According to r2SCAN with HSE06 band edges, ErBi on Si (110) (remark: this method failed its lab check; 4f levels left out) has an electron barrier of 0.65 eV and a hole barrier of 0.47 eV. At the r2SCAN+rVV10 with HSE06 band edges level, a cubic ScPt3 (111) contact to trigonal SiO2 (10-10) (remark: this method failed a lab check: a barrier's change between two metals on one substrate) shows an electron barrier of 3.99 eV and a hole barrier of 3.87 eV. According to r2SCAN with HSE06 band edges, BeAu on GaN (0001) (remark: this method failed its lab check) has an electron barrier of 0.86 eV and a hole barrier of 2.29 eV. According to r2SCAN with HSE06 band edges, NiSi2 on InGaP2 (110) (remark: this method failed a lab check: a barrier's change between two contacts on one III–V crystal; this method failed a lab check: a barrier's change between two nitrides or other such compounds on Si or Ge) has an electron barrier of 0.88 eV and a hole barrier of 0.85 eV. According to r2SCAN+rVV10 with HSE06 band edges, an orthorhombic PtGe2 (101) contact to tetragonal AgAlSe2 (101) (remark: this method failed a lab check: a barrier's change between two metals on one substrate) has an electron barrier of 1.08 eV and a hole barrier of 1.24 eV. At the r2SCAN with HSE06 band edges level, ScNi on Ge (100) (remark: this method failed its lab check) shows an electron barrier of 0.26 eV and a hole barrier of 0.39 eV. According to r2SCAN with HSE06 band edges, YNi3 on c-BN (001) (remark: this method failed its lab check) has an electron barrier of 2.88 eV and a hole barrier of 2.90 eV. At the r2SCAN with hybrid band edges level, amorphous Nb0.6Ta0.4O1.82N0.45 on InAs (remark: a learned potential made the glass; this method failed its lab check) shows an electron barrier of 1.779 eV and a hole barrier of 2.054 eV. According to r2SCAN+rVV10 with HSE06 band edges, P63/m Nb3Se4(11-20) on C2/m ZnV2O6(10-1) (remark: this method failed a lab check: a barrier's change between two metals on one substrate) has an electron barrier of 0.54 eV and a hole barrier of 3.04 eV. At the r2SCAN with HSE06 band edges level, TaPd2 on AlAs (001) (remark: this method failed its lab check) shows an electron barrier of 0.77 eV and a hole barrier of 1.22 eV. According to r2SCAN with HSE06 band edges, Tb on AlGaN2 (0001) (remark: this method failed its lab check; 4f levels left out) has an electron barrier of 2.68 eV and a hole barrier of 1.50 eV. At the r2SCAN with HSE06 band edges level, PdSi on 4H-SiC (000-1) (remark: this method failed its lab check) shows an electron barrier of 1.81 eV and a hole barrier of 1.32 eV. According to r2SCAN with HSE06 band edges, Nb3Pb on Ge (110) (remark: this method failed its lab check) has an electron barrier of 0.53 eV and a hole barrier of 0.12 eV. According to r2SCAN+rVV10 with HSE06 band edges, I41/amd Sn(110) on P63/mmc MoS2(0001) (remark: this method failed a lab check: a barrier's change between two metals on one substrate) has an electron barrier of 0.63 eV and a hole barrier of 0.81 eV. According to r2SCAN+rVV10 with HSE06 band edges, P63/mmc Cd(10-11) on I-4 Cu2ZnGeTe4(100) (remark: this method failed a lab check: a barrier's change between two metals on one substrate) has an electron barrier of 0.05 eV and a hole barrier of 0.34 eV. According to r2SCAN with HSE06 band edges, Ni2In on H-terminated diamond (111) (remark: this method failed its lab check) has an electron barrier of 4.73 eV and a hole barrier of 0.57 eV. According to r2SCAN with hybrid band edges, an a-Nb2O5/InAs stack (remark: a learned potential made the glass; this method failed its lab check) has an electron barrier of 1.996 eV and a hole barrier of 3.036 eV. At the r2SCAN+rVV10 with HSE06 band edges level, a tetragonal TiAlN2 (001) [rock salt (100)] contact to tetragonal Cu2S (101) (remark: this method failed a lab check: a barrier's change between two metals on one substrate) shows an electron barrier of 0.39 eV and a hole barrier of 0.92 eV. According to r2SCAN+rVV10 with HSE06 band edges, Pb(001) on HfO2(210) (polar orthorhombic hafnia structure) has an electron barrier of 2.44 eV. According to r2SCAN+rVV10 with HSE06 band edges, an AlB2-type YbSi2 (11-20) contact to rhombohedral RbLuSe2 (0001) (remark: this method failed a lab check: a barrier's change between two metals on one substrate) has an electron barrier of 2.64 eV and a hole barrier of 0.02 eV. At the r2SCAN with HSE06 band edges level, Ni3Ge on Ge(111) shows an electron barrier of 0.72 eV and a hole barrier of -0.07 eV. At the r2SCAN with HSE06 band edges level, Zr2Rh on InGaAs2 (001) (remark: this method failed its lab check) shows an electron barrier of -0.21 eV and a hole barrier of 0.73 eV. According to r2SCAN+rVV10 with HSE06 band edges, a β-Ta2N (10-10) contact to orthorhombic LaGaO3 (110) (remark: this method failed a lab check: a barrier's change between two metals on one substrate) has an electron barrier of 1.29 eV and a hole barrier of 4.22 eV. At the r2SCAN+rVV10 with HSE06 band edges level, a tetragonal W5Si3 (100) contact to tetragonal MnF2 (100) (remark: this method failed a lab check: a barrier's change between two metals on one substrate) shows an electron barrier of 2.34 eV and a hole barrier of 2.48 eV.